the gas-phase reaction Zr(OMe)4 → Zr(OMe)3 + OMe by PBE0-D3(BJ) -> Zr-O distance to the leaving ligand in the reactant 1.926 Å, total Wiberg-Mayer bond order to the leaving ligand 0.95, relaxed force constant of the bond that breaks 377 N/m, Bader charge on the leaving ligand in the reactant -0.66 e, electronic dissociation energy to unrelaxed fragments 494 kJ/mol
the gas-phase reaction Zr(OEt)4 → Zr(OEt)3 + OEt by PBE0-D3(BJ) -> Zr-O distance to the leaving ligand in the reactant 1.927 Å, total Wiberg-Mayer bond order to the leaving ligand 0.95, relaxed force constant of the bond that breaks 367 N/m, Bader charge on the leaving ligand in the reactant -0.66 e, electronic dissociation energy to unrelaxed fragments 497 kJ/mol
gas-phase reaction Zr(OSiMe3)4 → Zr(OSiMe3)3 + OSiMe3 by PBE0-D3(BJ) -> Zr-O distance to the leaving ligand in the reactant 1.940 Å, total Wiberg-Mayer bond order to the leaving ligand 0.93, relaxed force constant of the bond that breaks 351 N/m, Bader charge on the leaving ligand in the reactant -0.67 e, electronic dissociation energy to unrelaxed fragments 578 kJ/mol
gas-phase reaction ZrCl2(OH)2 → ZrCl2(OH) + OH by PBE0-D3(BJ) -> Zr-O distance to the leaving ligand in the reactant 1.891 Å, total Wiberg-Mayer bond order to the leaving ligand 1.09, relaxed force constant of the bond that breaks 382 N/m, Bader charge on the leaving ligand in the reactant -0.62 e, electronic dissociation energy to unrelaxed fragments 547 kJ/mol
the gas-phase reaction ZrCl2(OiPr)2 → ZrCl2(OiPr) + OiPr by PBE0-D3(BJ) -> Zr-O distance to the leaving ligand in the reactant 1.884 Å, total Wiberg-Mayer bond order to the leaving ligand 1.10, relaxed force constant of the bond that breaks 417 N/m, Bader charge on the leaving ligand in the reactant -0.58 e, electronic dissociation energy to unrelaxed fragments 516 kJ/mol
gas-phase reaction ZrF2(OH)2 → ZrF2(OH) + OH by PBE0-D3(BJ) -> Zr-O distance to the leaving ligand in the reactant 1.908 Å, total Wiberg-Mayer bond order to the leaving ligand 1.03, relaxed force constant of the bond that breaks 378 N/m, Bader charge on the leaving ligand in the reactant -0.65 e, electronic dissociation energy to unrelaxed fragments 553 kJ/mol
the gas-phase reaction ZrCp(OH)3 → ZrCp(OH)2 + OH by PBE0-D3(BJ) -> Zr-O distance to the leaving ligand in the reactant 1.945 Å, total Wiberg-Mayer bond order to the leaving ligand 0.97, relaxed force constant of the bond that breaks 286 N/m, Bader charge on the leaving ligand in the reactant -0.67 e, electronic dissociation energy to unrelaxed fragments 521 kJ/mol
gas-phase reaction ZrCl3(OSiMe3) → ZrCl3 + OSiMe3 by PBE0-D3(BJ) -> Zr-O distance to the leaving ligand in the reactant 1.872 Å, total Wiberg-Mayer bond order to the leaving ligand 1.16, relaxed force constant of the bond that breaks 441 N/m, Bader charge on the leaving ligand in the reactant -0.55 e, electronic dissociation energy to unrelaxed fragments 579 kJ/mol
gas-phase reaction ZrCl3(OPh) → ZrCl3 + OPh by PBE0-D3(BJ) -> Zr-O distance to the leaving ligand in the reactant 1.881 Å, total Wiberg-Mayer bond order to the leaving ligand 1.08, relaxed force constant of the bond that breaks 431 N/m, Bader charge on the leaving ligand in the reactant -0.57 e, electronic dissociation energy to unrelaxed fragments 457 kJ/mol